First-principles data

Q: What does r2SCAN+rVV10 give for Al2In4S9 in No. 4?
A: The formation energy per atom is -0.92 eV atom⁻¹.

Q: What does r2SCAN+rVV10 give for ZrAg2Cl6 in No. 136?
A: The formation energy per atom is -1.50 eV atom⁻¹.

Task: estimate the r2SCAN+rVV10 result for HgPbAg2Te4 in No. 166.
Answer: formation energy per atom -0.11 eV atom⁻¹

Q: What does r²SCAN give for Ru8Sc10Ba3 in No. 63?
A: The formation energy per atom is -0.46 eV atom⁻¹.

Q: What does r²SCAN give for TaGe2 (tantalum digermanide) in No. 62?
A: The formation energy per atom is -0.15 eV atom⁻¹.

Q: What does r²SCAN give for SrPdSnSe2S2 in P4/nbm?
A: The formation energy per atom is -1.00 eV atom⁻¹.

Task: estimate the r²SCAN result for Ca3Pd15Bi2 in P63/mmc.
Answer: formation energy per atom -0.40 eV atom⁻¹

Q: What does r²SCAN give for SnNi2 in No. 194?
A: The formation energy per atom is -0.10 eV atom⁻¹.

Task: estimate the HSE06 result for YGaO3 in Pna21 (no spin).
Answer: formation energy per atom -2.79 eV atom⁻¹

Q: What does r²SCAN give for Ac2S3 (actinium sulfide) in No. 62?
A: The formation energy per atom is -2.53 eV atom⁻¹.

Q: What does r²SCAN give for LaSc2O4 in Cmcm?
A: The formation energy per atom is -3.59 eV atom⁻¹.

Task: estimate the r²SCAN result for Ru3Ni16CoLa4 in No. 174.
Answer: formation energy per atom -0.16 eV atom⁻¹